GaRuMg2 [#194]; WC (remark: doubtful: it includes the strain energy of another functional's geometry); formation energy: -0.17 eV/atom
Ag4SiGeSe2Te4 [#8]; PET-MAD-S 1.6 (machine-learned potential); formation energy: -0.14 eV/atom
Pd3Co3Fe [#8]; PET-OMat-S (machine-learned potential); formation energy: 0.03 eV/atom
Ta2PbBaSe6 [#123]; HSE (remark: doubtful: it includes the strain energy of another functional's geometry); formation energy: -0.84 eV/atom
double perovskite YBa2SbO6 [#225]; HSE; formation energy: -2.82 eV/atom
SnHf3S5Se3 [#156]; r2SCAN+rVV10; formation energy: -1.47 eV/atom
Co6FeSb [#123]; PET-OMat-S (machine-learned potential); formation energy: 0.06 eV/atom
Sc2SiSe [Cmcm]; SOGGA11; formation energy: -1.34 eV/atom
PbAg2Te3 [#36]; GGA-PBEsol; formation energy: 0.01 eV/atom
Mg3Cd2S3Se2 [#44]; SCAN (remark: doubtful: it includes the strain energy of another functional's geometry); formation energy: -1.24 eV/atom
GaAu2CoSc4 [#166]; MACE-MPA-0 (machine-learned potential); formation energy: -0.61 eV/atom
Sn3S3Se2Te [#156]; rev-vdW-DF2; formation energy: -0.35 eV/atom
NiPd2Ge4 [#166]; r2SCAN+rVV10; formation energy: -0.21 eV/atom
YLaAsSb [#160]; OFR2; formation energy: -1.53 eV/atom
Pt2Cr [#71]; SOGGA (remark: not the ground state; doubtful); formation energy: -0.21 eV/atom
TiZrHf2Si4 [#6]; PET-OMAD-S (machine-learned potential); formation energy: -0.91 eV/atom